Calculated properties

According to r2SCAN+U, Ra2ScWO6 [R-3m] has a field gradient Vzz (W) of -29.0 ×10²¹ V/m², a field gradient's asymmetry (W) of 0.00, a field gradient Vzz (O) of 3.12 ×10²¹ V/m², a field gradient's asymmetry (O) of 0.69, a quadrupole coupling size (O) of 1.93 MHz and a highest NQR line (O) of 0.538 MHz. According to r2SCAN+rVV10, CsLi2Cl2F [Cmcm] has a mean Bader charge (Cs) of 0.87 e, a mean Bader charge (Li) of 0.90 e, a mean Bader charge (Cl) of -0.87 e and a mean Bader charge (F) of -0.92 e. According to r2SCAN+rVV10, C26H30Co2N16O6 [P-1] has an elastic constant (C45) of -1.2 GPa, an elastic constant (C46) of -0.9 GPa and an elastic constant (C56) of -2.0 GPa. According to DFT-r2SCAN, AgRuTeO6 [P-31c] has a distance to the next valence band of its spin of 0.01 eV.